DFT results

DFT (r2SCAN) predicts that Nb2Te (space group C2/m) has a formation enthalpy of -0.22 eV atom⁻¹.

DFT (r2SCAN) predicts that orthorhombic Sr2CuGa3 (space group Fmmm) has a formation enthalpy of -0.43 eV atom⁻¹.

r2SCAN+rVV10 predicts that LiPbP3O9 (space group P-1) has a formation enthalpy of -2.32 eV atom⁻¹.

DFT (r2SCAN) gives Sc4C2As (space group Cmcm) a formation enthalpy of -0.94 eV atom⁻¹.

DFT (r2SCAN) gives monoclinic Fe6BP (space group C2) a formation enthalpy of -0.20 eV atom⁻¹.

DFT (r2SCAN) predicts that monoclinic Cu2In2SiS6 (space group Cc) has a formation enthalpy of -0.63 eV atom⁻¹.

DFT (r2SCAN) gives cubic Ca2Ta2O7 (calcium pyrotantalate) (space group Fd-3m) a formation enthalpy of -3.31 eV atom⁻¹.

HSEsol predicts that tetragonal BaCu2O2 (space group I4_1/amd) has a formation enthalpy of -1.46 eV atom⁻¹.

DFT (r2SCAN) gives orthorhombic Ba3Ga3Si (space group Imm2) a formation enthalpy of -0.52 eV atom⁻¹.

DFT (r2SCAN) predicts that KSbO3-type Bi3Ru3O11 has a formation enthalpy of -1.24 eV atom⁻¹.

r2SCAN+rVV10 predicts that rhombohedral Ga3S (space group R-3m) has a formation enthalpy of -0.18 eV atom⁻¹.

DFT (r2SCAN) gives LaYO3 (space group R3c) a formation enthalpy of -3.75 eV atom⁻¹.

Experiment gives SrHfO3 (Pnma) a formation enthalpy of -426.26 kcal/mol, or -3.6969 eV/atom (298 K). r2SCAN+rVV10 gives SrHfO3 (space group Pnma) a formation enthalpy of -3.74 eV atom⁻¹.

DFT (r2SCAN) predicts that rhombohedral Lu3Pt4 (space group R-3) has a formation enthalpy of -1.32 eV atom⁻¹.

r2SCAN+rVV10 predicts that tetragonal Pd4Au3Ga (space group P4/mmm) has a formation enthalpy of -0.29 eV atom⁻¹.

In experiments on LiBO2 (P21/c), the formation enthalpy is -1019.2 kJ/mol (298.15 K). r2SCANh gives tetragonal LiBO2 (lithium metaborate) (space group I-42d) a formation enthalpy of -2.59 eV atom⁻¹.

DFT (r2SCAN) gives orthorhombic AlSiCN (space group Pmc2_1) a formation enthalpy of -0.84 eV atom⁻¹.

DFT (r2SCAN) gives monoclinic Mg3Ga2Se6 (space group C2) a formation enthalpy of -1.10 eV atom⁻¹.

hybrid DFT (HSE06) gives tetragonal AgGa5S8 (space group P-42m) a formation enthalpy of -0.74 eV atom⁻¹.

r2SCAN+U gives triclinic V3O6(AsO4) (space group P-1) a formation enthalpy of -2.01 eV atom⁻¹.

DFT (r2SCAN) predicts that tetragonal CaGdSb (space group I4/mmm) has a formation enthalpy of -1.02 eV atom⁻¹.

DFT (r2SCAN) predicts that hexagonal Y3Ge5 (space group P-62c) has a formation enthalpy of -0.78 eV atom⁻¹.

DFT (r2SCAN) gives cubic Ca6In2O (space group Fm-3m) a formation enthalpy of -1.01 eV atom⁻¹.

r2SCAN+rVV10 predicts that AgAlTeS (space group Cc) has a formation enthalpy of -0.62 eV atom⁻¹.